Relaxed structures from a DFT study of the aqueous cleavage of the Si-O bond of Si(OH)2F-OSi(OH)3 (a cluster model of SiO2) by water; 2 further explicit waters

They can include metastable forms and fragments. Learned potentials proposed many of the starting structures.

The reactants' complex (1 F, 11 H, 9 O and 2 Si atoms, singlet), relaxed in B3LYP-D4 in a continuum of water:
23
pbc="F F F"
O 1.552 -1.107 -1.394
Si 2.007 0.374 -0.898
O 1.387 1.584 -1.806
O 3.63 0.377 -1.037
O 1.56 0.598 0.659
Si 0.503 0.913 1.839
O -0.757 1.781 1.312
O 0.088 -0.415 2.666
F 1.269 1.82 2.924
O -1.31 1.398 -1.285
O -1.67 -2.055 1.414
O -1.152 -1.318 -1.189
H 0.579 -1.295 -1.36
H 0.407 1.687 -1.759
H 4.123 1.178 -0.808
H -1.033 1.711 0.359
H -0.555 -1.045 2.252
H -1.438 0.419 -1.349
H -2.067 1.812 -1.726
H -1.525 -3 1.587
H -2.586 -1.886 1.689
H -1.392 -1.632 -0.283
H -1.621 -1.9 -1.806

The products' complex (1 F, 11 H, 9 O and 2 Si atoms, singlet), relaxed in B3LYP-D4 in a continuum of water:
23
pbc="F F F"
O -2.814 -0.361 -2.121
Si -1.482 -0.617 -1.208
O -0.678 -1.883 -1.854
O -0.518 0.707 -1.33
O -1.906 -0.875 0.346
Si 2.448 -0.776 0.023
O 1.616 -2.154 -0.3
O 2.142 0.269 -1.173
F 4.022 -1.077 -0.063
O -0.303 0.459 2.106
O 2.207 -0.249 1.53
O -0.728 2.662 0.533
H -3.507 -1.038 -2.153
H 0.146 -2.142 -1.385
H -0.551 0.53 3.04
H 1.51 -2.819 0.398
H 1.192 0.502 -1.333
H -0.449 1.352 1.71
H -1.353 -0.47 1.061
H -1.572 3.137 0.609
H 1.286 0.019 1.805
H -0.049 3.354 0.466
H -0.656 1.468 -0.708

An intermediate (1 F, 11 H, 9 O and 2 Si atoms, singlet), relaxed in B3LYP-D4 in a continuum of water:
23
pbc="F F F"
O -1.686 -0.734 3.003
Si -0.989 -0.772 1.522
O -2.15 -1.178 0.443
O 0.17 -1.909 1.687
O -0.343 0.657 1.123
Si 0.522 1.707 0.201
O 2.179 1.632 0.304
O -0.3 2.533 -0.985
F 0.399 2.975 1.321
O 2.081 -1.782 -0.304
O -1.576 -0.484 -2.171
O 0.763 0.386 -1.184
H -2.51 -0.236 3.107
H -2.011 -0.948 -0.504
H 0.889 -1.932 1.015
H 2.55 2.216 0.981
H -0.66 3.381 -0.685
H 2.995 -1.609 -0.023
H 2.134 -2.549 -0.897
H -2.128 0.205 -2.576
H -1.56 -1.214 -2.811
H -0.067 0.07 -1.633
H 1.297 -0.416 -0.937

An intermediate (1 F, 11 H, 9 O and 2 Si atoms, singlet), relaxed in B3LYP-D4 in a continuum of water:
23
pbc="F F F"
O 3.098 -0.21 -1.268
Si 1.812 0.64 -0.716
O 1.863 1.967 -1.675
O 2.035 1.06 0.88
O 0.448 -0.175 -0.721
Si -1.242 -0.238 -1.049
O -1.276 -1.834 -0.489
O -1 0.155 -2.657
F -2.967 -0.309 -1.327
O -1.522 0.982 0.117
O -0.239 -1.921 2.055
O -0.146 0.62 2.228
H 3.292 -1.067 -0.861
H 1.16 2.627 -1.581
H 2.795 1.603 1.14
H -2.159 -2.23 -0.523
H -1.823 0.202 -3.165
H 0.769 0.85 1.869
H -2.457 1.211 0.232
H -0.173 -0.414 2.282
H -0.623 -2.001 1.144
H -0.774 0.843 1.438
H -0.87 -2.361 2.646

An intermediate (1 F, 11 H, 9 O and 2 Si atoms, singlet), relaxed in B3LYP-D4 in a continuum of water:
23
pbc="F F F"
O -0.84 2.748 0.958
Si -1.053 1.138 1.1
O -2.65 0.821 1.094
O -0.319 0.635 2.448
O -0.33 0.41 -0.231
Si -0.355 -1.412 -0.821
O -1.499 -1.625 0.366
O -0.776 -0.8 -2.304
F -0.386 -3.03 -1.321
O 2.075 -0.425 2.006
O 1.263 -1.449 -0.407
O 1.142 1.904 -1.685
H -1.325 3.236 0.275
H -2.842 -0.121 0.933
H 0.607 0.266 2.36
H -1.83 -2.529 0.466
H -0.856 -1.471 -2.997
H 2.764 0.243 1.869
H 1.885 -0.792 1.109
H 1.701 -2.291 -0.601
H 2.005 2.068 -1.272
H 0.273 1.007 -0.814
H 1.346 1.468 -2.529
